| Crystal | Case | Theory | Remark | Ir 4f7/2 core-level binding energy (CLBE, Fermi-level reference, aligned to one measured peak) [eV] | Ir 4f7/2 CLS relative to the substrate component [eV] | Ir 4f7/2 BE shift from the substrate line (initial-state part only) [eV] | Core-hole screening contribution to the Ir 4f7/2 BE shift relative to the substrate signal [eV] |
|---|---|---|---|---|---|---|---|
| clean Ir(111) surface | surface Ir atom (bonded to 9 Ir, and to N of the adsorbate; 0.1 Å above the adsorbate-free surface's top heavy atom) beside reacted SiMe3(NHSiMe3) (split into C4H13NSi2 (on Ir) and 2 × CH3 (on Ir)), surface concentration Γ = 0.98 nm⁻² | r2SCAN ΔSCF on r2SCAN+rVV10 geometries | its lab check passed, but had no case like this; other products may be lower | 60.78 | -0.03 | -0.14 | 0.11 |